Computed values

formula & system & method & remark & interaction energy (0.7 Å apart) [eV] & interaction energy (0.8 Å apart) [eV] & interaction energy (0.9 Å apart) [eV] & interaction energy (1 Å apart) [eV] & interaction energy (1.1 Å apart) [eV] & interaction energy (1.2 Å apart) [eV] \\
\hline
isolated neutral Ga–Tc diatomic system & zero of energy at infinitely separated atoms, lowest electronic state obtained & scalar-relativistic CCSD(T) & not checked against measurements & 604.7 & 359.8 & 224.1 & 142.5 & 91.22 & 58.77 \\